Calculations on neutral interstitial N (N_i) in ordered Hf0.6Zr0.4N (C2/m, No. 12) (simulation box of 30 atoms) with r2SCAN yield a largest shift of a host atom of 0.326 Å. Calculations on a neutral S interstitial in TiS2 (P-3m1) (27-atom cell) with PBE+D3(BJ) yield a largest shift of a host atom of 0.426 Å. Calculations on neutral Cu at an interstitial site (Cu_i) in ordered In0.5Al0.5N (P3m1, No. 156) (simulation box of 36 atoms) with PBE yield a largest shift of a host atom of 0.167 Å. Calculations on a neutral vacancy on the O sublattice (V_O) (4-fold site) in ordered Hf0.25Ti0.25Zr0.5O2 (P-42m, No. 111) (simulation box of 24 atoms) with PBE yield a largest shift of a host atom of 0.126 Å. Calculations on neutral Li at an interstitial site (Li_i) in ordered In0.75Ga0.25P (R3m, No. 160) (simulation box of 32 atoms) with PBEsol yield a largest shift of a host atom of 0.075 Å. With r2SCAN, we obtain for neutral interstitial O (O_i) in K2MoO4 (Fd-3m, No. 227) (simulation box of 28 atoms) a largest shift of a host atom of 0.740 Å. With PBEsol, we obtain for neutral interstitial Zr (Zr_i) in ordered Zr0.5Ti0.5Si (Pmn21, No. 31) (simulation box of 32 atoms) a largest shift of a host atom of 3.347 Å. Calculations on a neutral B interstitial in CsCl-type MgRh (Pm-3m) (32-atom cell) with PBE yield a largest shift of a host atom of 0.545 Å. Calculations on neutral interstitial Ga (Ga_i) in AlAsGa2P2 (P3m1, No. 156) (simulation box of 24 atoms) with PBE yield a largest shift of a host atom of 0.231 Å. With PBE, we obtain for neutral O at an interstitial site (O_i) in GeSe2 (I-42d, No. 122) (simulation box of 24 atoms) a largest shift of a host atom of 0.660 Å. With PBEsol, we obtain for a neutral O interstitial in Al2CTe (R3m) (64-atom cell) a largest shift of a host atom of 0.536 Å. With PBE, we obtain for neutral Cu at an interstitial site (Cu_i) in HfSb2Zn (R3m, No. 160) (simulation box of 28 atoms) a largest shift of a host atom of 2.494 Å. With LDA, we obtain for neutral H at an interstitial site (H_i) in InSb (simulation box of 32 atoms) a largest shift of a host atom of 0.520 Å. Calculations on neutral O at an interstitial site (O_i) in Cr2Se3 (R-3, No. 148) (simulation box of 30 atoms) with PBEsol yield a largest shift of a host atom of 0.739 Å. Calculations on neutral interstitial Sb (Sb_i) in Al5GaSb6 (P3m1, No. 156) (simulation box of 36 atoms) with r2SCAN yield a largest shift of a host atom of 1.429 Å. With PBE, we obtain for neutral Cu at an interstitial site (Cu_i) in 6H-CSi (P63mc, No. 186) (simulation box of 48 atoms) a largest shift of a host atom of 0.116 Å. Calculations on neutral H at an interstitial site (H_i) in ordered Hf0.75Zr0.25O2 (I-42m, No. 121) (simulation box of 24 atoms) with r2SCAN yield a largest shift of a host atom of 0.506 Å. Calculations on neutral O at an interstitial site (O_i) in β-NNb2 (simulation box of 27 atoms) with PBE yield a largest shift of a host atom of 0.064 Å. With PBE, we obtain for a neutral Hf interstitial in HfZrO4 (P21/m) (24-atom cell) a largest shift of a host atom of 2.506 Å. Calculations on neutral interstitial Se (Se_i) in trigonal Se (simulation box of 27 atoms) with PBE+D3(BJ) yield a largest shift of a host atom of 1.078 Å. With PBE+D3(BJ), we obtain for neutral interstitial Br (Br_i) in BrGaS (Pmmn, No. 59) (simulation box of 24 atoms) a largest shift of a host atom of 1.773 Å. Calculations on a neutral Ar interstitial in CrB-type YbSi (Cmcm) (32-atom cell) with r2SCAN yield a largest shift of a host atom of 0.229 Å. Calculations on neutral interstitial Mo (Mo_i) in ordered W0.5Mo0.5S1.75Te0.25 (Cm, No. 8) (simulation box of 24 atoms) with rVV10 (remark: doubtful: the cells may differ in a second way, such as a distortion that only some of them made, so their differences needn't come from the stated change) yield a largest shift of a host atom of 3.109 Å. Calculations on a neutral H interstitial in HfSn2GeO8 (Cmm2) (24-atom cell) with PBE yield a largest shift of a host atom of 0.318 Å. With PBE, we obtain for neutral O at an interstitial site (O_i) in alpha-N4Si3 (P31c, No. 159) (simulation box of 28 atoms) a largest shift of a host atom of 0.196 Å. Calculations on a neutral H interstitial in ScAlO3 (R3c) (70-atom cell) with r2SCAN yield a largest shift of a host atom of 0.168 Å. With PBEsol, we obtain for neutral interstitial Al (Al_i) in AlGaInSb3 (Imm2, No. 44) (30-atom simulation cell, +2% equibiaxial strain parallel to (100), a {100} plane of the underlying tetragonal lattice) a largest shift of a host atom of 2.655 Å. Calculations on neutral interstitial Ta (Ta_i) in ilmenite-type LiO3Ta (simulation box of 40 atoms) with PBEsol yield a largest shift of a host atom of 2.002 Å. With PBE, we obtain for neutral interstitial Li (Li_i) in BiF6Li (R-3, No. 148) (simulation box of 32 atoms) a largest shift of a host atom of 0.246 Å. With PBE, we obtain for neutral interstitial F (F_i) in F6IrRb2 (P-3m1, No. 164) (simulation box of 27 atoms) a largest shift of a host atom of 0.816 Å. Calculations on neutral interstitial La (La_i) in IrLaSi3 (I4mm, No. 107) (simulation box of 25 atoms) with PBEsol yield a largest shift of a host atom of 2.269 Å. Calculations on neutral H at an interstitial site (H_i) in BeNi (P4/mmm, No. 123) (biaxial ε∥ = -0.8% on (001), 32 atoms/cell) with PBEsol yield a largest shift of a host atom of 0.205 Å.